formula	symmetry	system	functional	result
ordered In0.5Ga0.5N	P-4m2	-	GGA-PBE	total energy with respect to the R3m-ordered phase -25.92 meV/atom
InAl3O6	R3	+2.4% biaxial strain in the (0001) plane	GGA-PBEsol	average of the two in-plane principal stresses (tension taken as positive) 11.09 GPa